Calculated properties

Formula & Symmetry & System & Method & Nearest-neighbour Ru–Se distance, charge state +2 [Å] & Displacement of Ru from the lattice site in charge state +2 [Å] & Nearest-neighbour Ru–Se distance, charge state +1 [Å] & Displacement of Ru from the lattice site in charge state +1 [Å] & Nearest-neighbour Ru–Se distance, charge state -1 [Å] & Displacement of Ru from the lattice site in charge state -1 [Å] \\
\hline
MgZn7Se8 & F-43m & Ru on Mg's site, an ordered alloy & HSE06 hybrid DFT & 2.35 & 0.03 & 2.38 & 0.08 & 2.51 & 0.01 \\